Calculated properties

We ran r²SCAN ΔSCF on r²SCAN+rVV10 geometries on a surface Hf atom (bonded to 6 O and H; 1.4 Å below the adsorbate-free surface's top heavy atom) beside intact adsorbed SiHMe3 on bare (-111) surface of monoclinic HfO2 (areal coverage of 0.76 per square nanometer) (remark: its lab check passed, but had no case like this; less sure for a transition metal in a compound) and found that its XPS chemical shift of Hf 4f7/2 from the substrate component is 0.05 eV, its Hf 4f7/2 CLS in the initial-state approximation, relative to the substrate peak is 0.02 eV and its final-state (screening) contribution to the Hf 4f7/2 binding energy shift from the substrate line is 0.03 eV.